| formula | method | valley splitting of the valence edge in r2SCAN [meV] |
|---|---|---|
| cubic HgF2 | r2SCAN with spin-orbit coupling | 0.000 |